Simulation summary

Task: estimate the DFT-r2SCAN result for kurgantaite (SrCaB5O9Cl·H2O).
Answer: averaged Sr self-IFC 92 N/m, averaged Ca self-IFC 104 N/m, averaged H self-IFC 263 N/m, averaged B self-IFC 588 N/m, averaged O self-IFC 441 N/m and averaged Cl self-IFC 48 N/m

Q: What does r²SCAN+U give for monoclinic Nb2MoO6 in No. 13?
A: The averaged Nb self-IFC is 400 N/m, the averaged Mo self-IFC is 293 N/m and the averaged O self-IFC is 204 N/m.

Q: What does DFT-r2SCAN give for rhombohedral Zn3GaB6PO12 in No. 160?
A: The averaged Zn self-IFC is 181 N/m, the averaged Ga self-IFC is 280 N/m, the averaged B self-IFC is 482 N/m, the averaged P self-IFC is 256 N/m and the averaged O self-IFC is 398 N/m.

Task: estimate the r²SCAN+rVV10 result for MgCdSeS in R3m.
Answer: averaged Mg self-IFC 96 N/m, averaged Cd self-IFC 103 N/m, averaged Se self-IFC 130 N/m and averaged S self-IFC 114 N/m